Simulation summary

Zn<sub>3</sub>Pt<sub>12</sub>Cr (No. 123), (001) in-plane biaxial strain of -1.5%, no out-of-plane cell relaxation by PBEsol => total magnetic moment per atom 0.1 Bohr magnetons per atom
IrSrBa<sub>2</sub>O<sub>6</sub> (No. 225) by LDA => total magnetic moment per atom 0.2 Bohr magnetons per atom